Relaxed structures from a DFT study of interstitial O near the interface of Al2O3 on Si(001)

They can include metastable forms and reference structures, such as a clean host or a free molecule. Learned potentials proposed many of the starting structures, and made any amorphous part.

A periodic cell (Al54H4O94Si104), relaxed in r2SCAN:
256
Lattice="10.8885 0 0 0 10.8885 0 0.0498 0.3116 31.9149" pbc="T T T"
O 1.472 4.268 0.009
O 4.038 7.099 0.098
Si 0.251 5.309 0.524
Si 5.114 5.939 0.544
Si 6.014 10.437 0.499
Si 8.37 2.577 0.558
Si 7.741 8.767 0.643
Si 10.701 0.429 0.679
Si 2.568 3.202 0.688
Si 3.035 8.273 0.668
Si 1.391 6.978 1.798
Si 6.867 1.342 1.852
Si 1.43 1.561 1.948
Si 9.575 4.168 1.867
Si 6.807 6.986 1.85
Si 9.496 9.697 1.889
Si 4.107 4.351 1.982
Si 4.299 9.687 1.978
Si 2.84 0.165 3.224
Si 5.513 2.845 3.154
Si 8.21 5.591 3.159
Si 0.036 8.315 3.173
Si 0.009 2.861 3.321
Si 2.708 5.671 3.307
Si 8.207 0.138 3.352
Si 5.529 8.281 3.366
Si 6.858 4.221 4.543
Si 1.418 9.68 4.547
Si 4.152 1.542 4.597
Si 1.383 4.255 4.64
Si 9.559 6.958 4.562
Si 9.567 1.505 4.682
Si 4.105 6.966 4.673
Si 6.873 9.647 4.705
Si 5.492 5.565 5.947
Si 0.071 0.128 5.964
Si 5.486 0.163 5.99
Si 2.768 2.879 5.965
Si 8.192 2.892 5.979
Si 0.019 5.615 5.974
Si 2.746 8.342 5.98
Si 8.24 8.284 6.01
Si 1.411 1.501 7.332
Si 4.133 4.229 7.323
Si 9.558 4.246 7.341
Si 6.846 6.922 7.337
Si 1.396 6.969 7.34
Si 4.11 9.686 7.345
Si 9.604 9.668 7.338
Si 6.848 1.522 7.354
Si 2.752 0.141 8.712
Si 8.232 0.144 8.688
Si 0.03 2.861 8.687
Si 5.476 2.884 8.699
Si 2.775 5.592 8.679
Si 8.206 5.587 8.716
Si 0.051 8.324 8.712
Si 5.481 8.305 8.686
Si 4.119 1.509 10.039
Si 1.401 4.23 10.03
Si 6.864 9.664 10.039
Si 9.568 1.502 10.087
Si 6.847 4.224 10.072
Si 4.133 6.937 10.067
Si 9.564 6.978 10.054
Si 1.391 9.672 10.096
Si 5.518 0.172 11.367
Si 2.74 2.845 11.387
Si 8.174 2.849 11.445
Si 0.04 5.608 11.373
Si 5.531 5.606 11.443
Si 2.757 8.287 11.424
Si 8.206 8.315 11.44
Si 0.023 0.134 11.477
Si 4.158 4.169 12.696
Si 9.539 4.281 12.715
Si 4.178 9.68 12.676
Si 1.398 1.514 12.81
Si 6.826 1.473 12.844
Si 1.377 6.925 12.788
Si 6.899 6.958 12.857
Si 9.513 9.675 12.856
Si 2.817 5.506 14.013
Si 10.838 2.929 14.069
Si 5.521 8.413 14.106
Si 2.846 10.983 14.062
Si 5.44 2.85 14.173
Si 8.265 5.559 14.232
Si 10.87 8.271 14.17
Si 8.14 11.022 14.288
Si 4.142 6.963 15.262
Si 1.443 4.175 15.375
Si 1.427 9.672 15.374
Si 9.49 1.643 15.533
Si 6.817 4.181 15.544
Si 4.085 1.46 15.566
Si 9.587 6.935 15.684
Si 6.747 9.671 15.733
Si 0.448 0.593 16.438
Si 2.157 2.268 16.602
Si 5.674 5.89 16.649
Si 2.668 8.136 16.617
Si 0.516 5.805 16.744
Si 7.937 2.706 17.05
Si 7.958 8.083 17.032
Si 5.558 0.417 17.117
O 1.567 7.016 17.168
O 6.838 6.885 17.305
O 6.936 1.367 17.525
H 4.872 5.35 17.765
O 3.595 8.717 17.795
H 0.127 0.279 17.857
O 0.433 5.032 18.184
O 2.235 2.335 18.268
O 8.51 8.734 18.398
O 8.279 3.326 18.478
O 5.153 0.377 18.762
Al 1.052 3.636 19.24
Al 1.612 0.86 19.319
O 1.522 10.035 19.288
Al 7.001 0.868 19.418
Al 3.734 8.269 19.455
O 8.767 0.592 19.591
O 0.32 2.062 19.634
O 2.495 4.672 19.595
O 5.43 7.61 19.599
Al 1.162 6.058 19.727
O 5.426 4.683 19.827
O 7.928 5.6 19.846
Al 8.646 9.616 19.932
Al 6.267 6.148 20.016
O 2.253 7.477 20.008
Al 7.625 3.768 20.142
O 10.698 7.218 20.07
O 6.574 2.284 20.323
O 6.906 10.144 20.319
Al 0.868 8.786 20.354
Al 4.399 0.206 20.458
O 0.239 4.704 20.535
O 2.84 1.03 20.611
Al 9.818 1.603 20.586
Al 3.906 4.409 20.568
Al 9.145 6.601 20.685
O 4.279 9.391 20.716
O 10.177 9.617 20.798
Al 6.023 8.696 20.974
O 8.108 8.088 21.083
O 9.072 3.123 21.153
O 4.125 3.023 21.647
O 6.139 6.612 21.771
O 5.235 0.723 21.94
O 10.657 0.924 21.968
O 3.436 5.494 21.983
Al 2.761 1.953 22.126
Al 5.854 2.494 22.07
O 6.936 4.052 22.05
Al 10.483 4.416 22.132
O 1.393 9.238 22.124
O 9.103 5.67 22.225
O 1.491 3.193 22.303
Al 10.631 10.037 22.505
Al 4.693 6.436 22.738
O 6.225 9.137 22.732
O 7.394 1.663 22.895
Al 8.252 8.424 22.877
Al 6.691 10.93 22.887
Al 8.331 3.125 22.956
Al 2.194 4.674 22.961
O 0.739 5.623 23.033
Al 7.26 5.573 23.088
O 10.037 8.31 23.2
O 8.375 10.206 23.183
O 4.021 7.913 23.258
O 10.074 3.148 23.434
Al 2.481 8.736 23.376
O 2.072 1.086 23.526
Al 0.338 1.753 23.483
O 5.334 2.729 23.966
O 5.527 5.558 23.983
Al 0.055 6.989 23.96
O 7.679 7.147 23.95
Al 5.043 9.18 24.225
O 10.663 10.923 24.207
O 7.978 4.346 24.305
O 3.018 4.121 24.394
O 3.343 9.863 24.481
O 5.826 10.838 24.517
O 1.541 7.811 24.572
Al 4.78 4.201 24.692
Al 9.069 10.533 24.805
Al 5.135 1.429 25.1
Al 2.331 0.293 25.179
O 10.285 6.127 25.347
O 0.811 2.512 25.519
Al 8.878 5.071 25.599
Al 7.405 7.691 25.637
O 5.715 8.291 25.629
O 3.481 1.63 25.69
O 8.526 9.083 25.654
Al 2.45 3.277 25.934
O 1.043 1.207 26.142
O 8.542 0.65 26.165
Al 1.993 8.25 26.265
O 7.731 6.113 26.439
O 4.462 4.302 26.474
O 1.905 4.973 26.537
O 1.649 9.964 26.453
O 5.894 2.025 26.59
O 3.515 7.408 26.779
O 9.845 4.261 26.865
Al 0.289 5.678 26.933
Al 3.435 5.697 27.125
Al 7.379 1.393 27.207
O 0.781 7.418 27.214
Al 8.263 9.779 27.337
Al 5.218 8.122 27.409
Al 0.48 10.98 27.551
Al 4.751 2.852 27.722
O 7.277 8.304 27.656
O 2.776 2.943 27.799
O 10.013 9.761 27.819
Al 9.675 3.004 28.052
O 7.957 2.684 28.197
Al 7.641 6.606 28.17
O 7.089 10.895 28.228
O 5.669 6.544 28.253
O 10.536 1.512 28.422
Al 10.641 8.176 28.447
O 4.72 9.428 28.38
O 9.44 6.917 28.551
O 0.535 5.184 28.703
O 4.439 1.346 28.789
O 3.339 5.298 28.905
O 1.783 10.969 28.874
Al 2.702 1.545 28.957
O 5.614 3.794 28.976
Al 1.934 4.2 29.001
Al 5.482 10.754 29.127
O 7.963 5.252 29.311
Al 5.037 5.423 29.444
Al 7.3 3.661 29.558
Al 9.822 5.435 29.636
O 9.889 3.543 29.742
O 1.64 2.669 29.933
O 0.54 8.588 29.872
Al 10.822 2.054 30.185
Al 1.39 9.958 30.311
O 5.73 10.927 30.843
O 0.403 0.42 31.038
O 5.568 5.576 31.055
O 7.519 3.168 31.18
O 10.307 6.05 31.178
H 8.205 8.698 31.173
O 2.629 9.61 31.428
H 3.448 2.897 31.529
O 9.771 1.963 31.891

A periodic cell (Al54H4O94Si104), relaxed in r2SCAN:
256
Lattice="10.8885 0 0 0 10.8885 0 0.0498 0.3116 31.9149" pbc="T T T"
O 1.427 4.24 0.063
O 4.041 7.113 0.124
Si 8.361 2.586 0.549
Si 0.214 5.291 0.534
Si 5.138 5.965 0.544
Si 6.026 10.417 0.541
Si 10.695 0.456 0.678
Si 2.555 3.192 0.687
Si 3.043 8.268 0.733
Si 7.755 8.759 0.676
Si 1.374 6.966 1.801
Si 6.871 1.344 1.857
Si 9.552 4.166 1.89
Si 6.813 6.989 1.883
Si 9.508 9.712 1.898
Si 1.434 1.553 1.96
Si 4.118 4.348 1.952
Si 4.314 9.68 2.028
Si 2.839 0.161 3.244
Si 5.512 2.849 3.15
Si 8.204 5.59 3.185
Si 0.04 8.319 3.18
Si 0.006 2.857 3.326
Si 2.713 5.659 3.293
Si 8.213 0.145 3.361
Si 5.543 8.277 3.405
Si 4.154 1.548 4.601
Si 6.85 4.217 4.555
Si 1.387 4.253 4.636
Si 9.561 6.964 4.57
Si 1.419 9.676 4.56
Si 9.57 1.505 4.694
Si 4.1 6.954 4.677
Si 6.885 9.655 4.723
Si 0.071 0.126 5.972
Si 5.487 0.168 5.995
Si 2.768 2.881 5.968
Si 8.191 2.892 5.986
Si 0.025 5.616 5.972
Si 5.486 5.56 5.956
Si 2.747 8.336 5.986
Si 8.247 8.287 6.022
Si 1.413 1.502 7.334
Si 4.129 4.227 7.331
Si 9.56 4.248 7.34
Si 6.844 6.923 7.338
Si 1.397 6.967 7.345
Si 4.112 9.686 7.344
Si 9.607 9.669 7.349
Si 6.848 1.523 7.361
Si 2.753 0.14 8.71
Si 8.232 0.145 8.693
Si 0.03 2.862 8.686
Si 5.474 2.884 8.702
Si 2.774 5.592 8.684
Si 8.206 5.589 8.713
Si 0.054 8.323 8.716
Si 5.481 8.306 8.687
Si 4.118 1.508 10.038
Si 1.398 4.229 10.03
Si 6.862 9.665 10.04
Si 9.568 1.504 10.087
Si 6.846 4.226 10.068
Si 4.132 6.94 10.068
Si 9.563 6.979 10.053
Si 1.394 9.673 10.095
Si 5.515 0.172 11.366
Si 2.737 2.843 11.383
Si 8.171 2.851 11.44
Si 0.038 5.609 11.37
Si 5.531 5.608 11.439
Si 2.757 8.289 11.423
Si 8.205 8.316 11.437
Si 0.024 0.134 11.473
Si 4.155 4.171 12.687
Si 9.533 4.285 12.708
Si 4.175 9.683 12.676
Si 1.397 1.512 12.806
Si 6.823 1.476 12.837
Si 1.373 6.928 12.783
Si 6.897 6.961 12.852
Si 9.514 9.674 12.852
Si 2.815 5.511 14.003
Si 10.835 2.932 14.053
Si 5.52 8.414 14.1
Si 2.841 10.983 14.063
Si 5.435 2.853 14.161
Si 8.263 5.564 14.226
Si 10.866 8.266 14.17
Si 8.142 11.026 14.276
Si 4.137 6.965 15.255
Si 1.436 4.18 15.357
Si 1.421 9.665 15.375
Si 9.489 1.651 15.518
Si 6.809 4.191 15.527
Si 4.086 1.465 15.558
Si 9.587 6.927 15.688
Si 6.757 9.67 15.715
Si 0.443 0.596 16.423
Si 2.142 2.272 16.568
Si 5.67 5.897 16.642
Si 2.661 8.127 16.614
Si 0.513 5.787 16.752
Si 7.936 2.724 17.024
Si 7.961 8.086 17.026
Si 5.577 0.418 17.083
O 1.565 7.002 17.166
O 6.834 6.895 17.296
O 6.954 1.373 17.494
H 4.87 5.355 17.757
O 3.594 8.715 17.783
H 0.136 0.328 17.858
O 2.162 2.342 18.235
O 0.439 5.007 18.193
O 8.515 8.739 18.393
O 8.257 3.346 18.456
O 5.177 0.371 18.717
Al 1.633 0.839 19.3
Al 1.071 3.6 19.258
O 1.527 10.016 19.276
Al 7.023 0.891 19.383
Al 3.731 8.277 19.446
O 8.784 0.606 19.58
O 2.516 4.651 19.585
O 5.431 7.627 19.588
Al 1.171 6.035 19.715
O 0.372 2.022 19.767
O 5.455 4.689 19.809
O 7.924 5.626 19.826
Al 8.645 9.644 19.917
Al 6.266 6.171 20.005
O 2.255 7.458 19.973
Al 7.596 3.78 20.12
O 10.692 7.198 20.052
O 6.566 2.278 20.311
Al 0.865 8.76 20.328
O 6.893 10.177 20.287
Al 4.471 0.205 20.419
O 2.929 1.056 20.503
Al 9.809 1.579 20.644
Al 3.931 4.431 20.559
O 0.287 4.669 20.554
Al 9.108 6.665 20.66
O 4.285 9.4 20.704
O 10.182 9.631 20.787
Al 6.029 8.723 20.963
O 9.038 3.119 21.121
O 8.066 8.134 21.059
O 4.18 3.053 21.622
O 6.126 6.617 21.766
O 5.215 0.734 21.957
O 3.439 5.506 21.98
O 10.505 0.891 22.126
Al 2.899 1.903 22.06
Al 5.87 2.49 22.073
O 6.931 4.05 22.053
Al 10.423 4.531 22.107
O 1.394 9.147 22.078
O 9.055 5.712 22.185
O 1.606 3.137 22.367
Al 10.668 9.95 22.524
Al 4.684 6.458 22.749
O 6.227 9.155 22.735
O 7.381 1.673 22.914
Al 8.35 3.123 22.938
Al 8.195 8.445 22.868
Al 2.199 4.688 22.977
O 0.738 5.645 22.994
Al 6.678 10.942 22.986
Al 7.247 5.572 23.073
O 9.977 8.219 23.099
O 2.107 0.929 23.281
Al 0.473 1.932 23.314
O 4.001 7.942 23.271
O 8.357 10.187 23.343
O 10.114 3.249 23.351
Al 2.428 8.72 23.394
Al 0.037 6.99 23.941
O 7.651 7.149 23.933
O 5.257 2.71 23.998
O 5.536 5.571 23.984
O 7.999 4.354 24.292
Al 4.954 9.194 24.268
O 10.885 10.418 24.284
O 3.02 4.26 24.449
O 5.681 10.843 24.522
O 1.488 7.806 24.584
O 3.181 9.795 24.627
Al 4.785 4.221 24.71
Al 9.233 10.361 24.898
Al 1.994 0.327 25.009
Al 4.923 1.404 25.112
O 0.56 1.624 25.187
O 10.318 6.125 25.343
O 3.238 1.608 25.612
Al 8.898 5.09 25.585
Al 7.362 7.664 25.599
O 5.709 8.325 25.65
O 0.832 2.911 25.845
O 8.561 8.959 25.791
Al 2.539 3.364 26.005
O 8.572 0.544 26.165
Al 1.966 8.396 26.233
O 7.718 6.121 26.419
O 4.476 4.255 26.491
O 1.466 10.162 26.49
O 5.78 1.898 26.6
O 2.014 5.014 26.78
O 3.458 7.516 26.775
O 9.798 4.358 26.917
Al 0.335 5.73 26.946
Al 7.34 1.309 27.121
O 0.768 7.506 27.207
Al 3.637 5.811 27.265
Al 5.167 8.149 27.424
Al 8.219 9.688 27.435
Al 4.777 2.82 27.788
O 2.883 2.891 27.833
O 7.172 8.243 27.796
Al 0.43 10.84 27.771
Al 9.7 2.953 27.914
O 9.942 9.706 28.006
O 7.967 2.629 28.066
O 5.395 6.433 28.081
Al 7.717 6.584 28.138
O 7.067 10.865 28.232
O 10.601 1.49 28.333
O 4.686 9.426 28.439
Al 10.667 8.127 28.532
O 9.444 6.909 28.579
O 0.507 5.221 28.73
Al 1.942 4.23 28.83
O 4.46 1.33 28.895
Al 2.722 1.554 29.026
O 5.677 3.761 28.996
O 3.362 5.256 29.018
O 1.814 10.954 28.963
Al 5.48 10.737 29.175
O 7.928 5.24 29.271
Al 7.392 3.594 29.494
Al 5.064 5.369 29.477
O 9.81 3.484 29.639
Al 9.807 5.386 29.615
O 1.594 2.719 29.869
O 0.612 8.571 29.921
Al 10.818 2.077 30.155
Al 1.42 9.954 30.4
O 5.763 10.882 30.884
O 0.381 0.432 31.031
O 5.65 5.673 31.042
O 7.537 3.16 31.148
O 10.251 5.979 31.181
H 8.207 8.691 31.203
H 3.397 2.872 31.507
O 2.636 9.656 31.538
O 9.786 2.002 31.884

A periodic cell (Al54H4O94Si104), relaxed in r2SCAN:
256
Lattice="10.8885 0 0 0 10.8885 0 0.0498 0.3116 31.9149" pbc="T T T"
O 4.063 7.088 0.113
Si 8.386 2.583 0.5
Si 0.248 5.301 0.49
Si 6.017 10.451 0.485
Si 5.136 5.923 0.552
Si 7.746 8.779 0.63
Si 10.726 0.453 0.676
Si 2.583 3.209 0.682
Si 3.073 8.253 0.712
Si 6.88 1.361 1.82
Si 9.578 4.169 1.845
Si 1.39 6.969 1.784
Si 6.825 6.992 1.847
Si 9.507 9.713 1.871
Si 1.449 1.573 1.952
Si 4.112 4.353 1.989
Si 4.329 9.691 1.995
Si 5.525 2.848 3.146
Si 8.226 5.595 3.149
Si 2.854 0.167 3.225
Si 0.044 8.322 3.157
Si 8.216 0.154 3.333
Si 0.013 2.869 3.311
Si 2.708 5.674 3.304
Si 5.555 8.284 3.374
Si 6.869 4.227 4.534
Si 1.426 9.682 4.539
Si 4.167 1.545 4.594
Si 1.387 4.259 4.637
Si 9.571 6.965 4.553
Si 9.574 1.511 4.674
Si 4.112 6.97 4.666
Si 6.893 9.66 4.701
Si 5.498 5.568 5.939
Si 0.078 0.131 5.955
Si 5.497 0.166 5.988
Si 2.776 2.883 5.958
Si 8.2 2.898 5.973
Si 0.027 5.621 5.97
Si 2.753 8.347 5.975
Si 8.255 8.291 6.003
Si 1.419 1.504 7.325
Si 4.14 4.232 7.318
Si 9.564 4.252 7.337
Si 6.852 6.929 7.327
Si 1.405 6.973 7.337
Si 4.118 9.69 7.34
Si 9.615 9.672 7.335
Si 6.857 1.527 7.35
Si 2.758 0.144 8.707
Si 8.24 0.147 8.684
Si 0.037 2.864 8.681
Si 5.481 2.887 8.695
Si 2.782 5.595 8.675
Si 8.209 5.593 8.71
Si 0.06 8.327 8.71
Si 5.487 8.307 8.681
Si 4.123 1.512 10.035
Si 1.406 4.232 10.025
Si 9.569 6.982 10.05
Si 6.87 9.668 10.033
Si 9.575 1.506 10.083
Si 6.851 4.229 10.067
Si 4.138 6.94 10.063
Si 1.398 9.676 10.093
Si 5.522 0.173 11.362
Si 2.743 2.847 11.384
Si 8.179 2.853 11.44
Si 0.043 5.609 11.369
Si 5.534 5.608 11.441
Si 2.761 8.288 11.42
Si 8.21 8.318 11.437
Si 0.028 0.136 11.474
Si 4.158 4.173 12.695
Si 9.541 4.284 12.713
Si 4.183 9.68 12.672
Si 1.4 1.516 12.808
Si 6.83 1.476 12.838
Si 1.378 6.926 12.785
Si 6.902 6.96 12.854
Si 9.518 9.676 12.854
Si 2.815 5.508 14.014
Si 10.84 2.932 14.067
Si 5.522 8.411 14.104
Si 2.848 10.982 14.056
Si 5.443 2.852 14.166
Si 8.267 5.562 14.231
Si 10.871 8.267 14.171
Si 8.145 0.139 14.283
Si 4.14 6.963 15.264
Si 1.44 4.178 15.379
Si 1.429 9.668 15.369
Si 9.491 1.649 15.533
Si 6.817 4.186 15.539
Si 4.089 1.461 15.556
Si 9.589 6.931 15.692
Si 6.754 9.671 15.722
Si 0.451 0.594 16.426
Si 2.158 2.266 16.59
Si 2.662 8.131 16.619
Si 5.671 5.889 16.651
Si 0.512 5.795 16.765
Si 7.934 2.716 17.05
Si 7.955 8.082 17.03
Si 5.568 0.417 17.097
O 1.563 7.011 17.171
O 6.833 6.889 17.3
O 6.938 1.374 17.515
H 0.137 0.28 17.848
H 4.876 5.344 17.77
O 3.586 8.713 17.799
O 0.428 5.024 18.212
O 2.227 2.33 18.256
O 8.493 8.731 18.404
O 8.253 3.329 18.488
O 5.164 0.37 18.74
Al 1.08 3.614 19.24
Al 1.602 0.84 19.304
O 1.496 10.014 19.286
Al 6.995 0.879 19.41
Al 3.721 8.259 19.457
O 8.757 0.591 19.584
O 0.318 2.052 19.627
O 2.519 4.667 19.576
O 5.418 7.603 19.608
O 5.441 4.67 19.846
Al 1.163 6.028 19.753
O 7.912 5.606 19.86
Al 8.62 9.624 19.929
Al 6.253 6.151 20.041
O 2.243 7.459 20.006
O 10.686 7.175 20.091
Al 7.59 3.772 20.152
O 6.566 2.272 20.346
Al 0.849 8.757 20.344
O 6.881 10.158 20.326
Al 4.421 11.082 20.428
O 2.867 1.023 20.551
Al 9.804 1.614 20.573
Al 3.908 4.41 20.576
O 0.308 4.647 20.588
Al 9.106 6.628 20.699
O 4.267 9.386 20.711
O 10.151 9.578 20.785
Al 6.007 8.698 20.983
O 8.052 8.096 21.087
O 9.047 3.13 21.153
O 4.14 3.022 21.629
O 6.095 6.596 21.796
O 10.635 0.886 21.934
O 5.191 0.722 21.952
O 3.393 5.46 22.017
Al 2.853 1.881 22.102
Al 5.84 2.492 22.098
O 6.923 4.042 22.095
Al 10.41 4.429 22.132
O 1.374 9.194 22.109
O 9.073 5.686 22.227
O 1.539 3.066 22.369
Al 10.622 10.002 22.485
O 6.193 9.129 22.748
Al 4.644 6.429 22.762
O 7.346 1.663 22.946
Al 8.2 8.428 22.886
Al 6.647 10.922 22.924
Al 8.318 3.108 22.999
Al 2.15 4.607 22.984
O 0.702 5.578 23.062
Al 7.216 5.561 23.129
O 9.991 8.291 23.172
O 8.333 10.203 23.222
O 3.981 7.93 23.263
O 2.163 0.899 23.408
Al 0.4 1.739 23.386
O 10.076 3.112 23.405
Al 2.429 8.732 23.399
O 5.231 2.716 23.984
O 5.471 5.532 24
Al 10.911 6.986 23.95
O 7.638 7.147 23.963
O 10.704 10.851 24.173
O 8.008 4.361 24.343
Al 4.991 9.158 24.275
O 2.924 4.105 24.471
O 5.726 10.823 24.517
O 1.47 7.84 24.585
Al 4.695 4.192 24.742
O 3.228 9.724 24.707
Al 9.114 10.493 24.809
Al 2.275 0.359 25.131
Al 5.066 1.416 25.133
O 1.058 2.024 25.198
O 10.262 6.207 25.37
Al 8.868 5.145 25.647
Al 7.385 7.708 25.646
O 5.705 8.301 25.661
O 8.537 9.069 25.693
O 3.449 1.519 25.788
Al 2.164 3.377 25.986
O 8.578 0.632 26.145
O 0.331 2.949 26.171
Al 2.01 8.432 26.219
O 1.439 10.226 26.422
O 4.498 4.39 26.513
O 7.677 6.152 26.453
O 5.899 2.059 26.56
O 1.905 5.129 26.561
O 3.491 7.508 26.825
O 9.787 4.528 27.043
Al 0.292 5.844 26.98
Al 7.4 1.422 27.139
Al 3.456 5.777 27.161
O 0.793 7.602 27.221
Al 8.231 9.786 27.364
Al 5.212 8.162 27.454
Al 4.75 2.91 27.679
O 7.249 8.333 27.709
O 2.726 2.983 27.762
Al 9.868 2.959 27.831
Al 0.438 10.815 27.787
O 8.106 2.699 28.045
O 9.93 9.725 27.96
Al 7.631 6.625 28.187
O 7.078 10.956 28.202
O 5.657 6.572 28.286
O 10.626 1.436 28.4
O 4.709 9.495 28.385
O 9.453 6.912 28.531
Al 10.633 8.165 28.535
O 4.438 1.413 28.77
O 0.619 5.312 28.751
Al 2.707 1.573 28.923
O 5.709 3.78 28.923
O 3.399 5.278 28.932
O 1.861 10.931 28.924
Al 1.954 4.248 29.043
Al 5.48 10.825 29.115
O 7.969 5.267 29.316
Al 7.423 3.624 29.436
Al 5.107 5.381 29.451
O 9.97 3.513 29.589
Al 9.84 5.392 29.567
O 1.666 2.678 29.928
O 0.564 8.635 29.922
Al 10.847 2.064 30.162
Al 1.459 9.966 30.388
O 5.728 10.964 30.835
O 0.446 0.435 31.045
O 7.604 3.118 31.069
O 5.587 5.54 31.078
O 10.286 5.996 31.143
H 8.211 8.704 31.162
H 3.467 2.898 31.532
O 2.69 9.616 31.488
O 9.817 1.991 31.863
O 1.536 4.58 31.903
